DFT results

- ordered CdTe0.25Se0.75 (P-43m, No. 215): bond-order (force field) Debye temperature (elastic) 181.6 K
- B11 ZrAg (P4/nmm, No. 129), In substitutional on Ag (In_Ag), on 1 of 16 sublattice sites: WC (remark: doubtful: it includes the strain energy of another functional's geometry) substitutional energy 0.1 eV
- (110)-oriented zinc-blende aluminium arsenide surface (F-43m, No. 216), d_slab = 16.2 Å: GGA-PBE ionization energy 5.3 eV; vs experiment: AlAs (F-43m): ionisation energy 6 eV
- Ta2O5 (Cmmm), (010) surface, 13.0 Å film: SCAN ionization energy 5.9 eV
- PaC2 (I4/mmm): MACE-MPA-0 (machine-learned potential) average volume per atom 13 Å³/atom
- (010)-oriented Fe3CoNi2 surface (C2/m, No. 12), d_slab = 3.6 Å: GGA-PBEsol (remark: doubtful: it includes the strain energy of another functional's geometry) surface energy σ 3.0 J/m^2
- MnCoF4 (Cmm2, No. 35), neutral missing Co atom (v_Co), 24-atom simulation cell: GGA-PBE (remark: doubtful: the moment doesn't fit the electron count, so bands are partly filled on this k-mesh) total spin magnetic moment of the cell 1.8 Bohr magnetons, max. atomic spin moment ms 4.444 Bohr magnetons
- Ga2AlNP2 (P3m1, No. 156): MACE-MPA-0 (machine-learned potential) average volume per atom 18 Å³/atom